Simulation summary

Q³ α-cristobalite SiO₂(101) surface (4.9 SiOH nm⁻²), band of the bend of OH bonded to Ru and Si (mixed with the rock of CH3 bonded to C; one mode per cell) at the reacting site after the step O-H* + Ru(EtCp)(dmpd) → O-Ru(dmpd)* + EtCpH (dmpd = 2,4-dimethylpentadienyl), A_cell = 1.6 nm² by GGA-PBEsol (remark: not checked against measurements; the product may have lower forms) -> IR band intensity per simulation cell (electric field along the surface normal) 1.3 km/mol
β-Si3N4(10-10) with 4.5 NH2 and 4.5 NH per nm², band of the symmetric N-H stretch of hydrogen-bonded NH2 bonded to Si (4 modes per cell) at the reacting site before the step N-H* + Hf(NMe2)4 → N-Hf(NMe2)3* + HNMe2, 1.3 nm² cell by GGA-PBEsol (remark: not checked against measurements; rough, from few k-points) -> infrared band strength per cell, summed over the two in-plane axes 1100 km/mol
otherwise H-terminated Si(110), band of the Si-H stretch of SiH bonded to three Si (2 modes per cell) at the reacting site after the step PH3(g) → PH2* + H* (at two bonded surface atoms (bare Ge and bare Ge)), A_cell = 1.3 nm² by rev-vdW-DF2 (remark: not checked against measurements; the product may have lower forms) -> IR band intensity per simulation cell (electric field along the surface normal) 17 km/mol